formula  symmetry  method  result
Ba₂PdSn₃  Fmmm  DFT-r2SCAN  magnetic moment 0.00 Bohr magnetons per atom
rock-salt GaTe  Fm-3m  isotropic Eliashberg theory in r²SCAN  Tc (iso. Eliashberg, r2SCAN) 3.4 K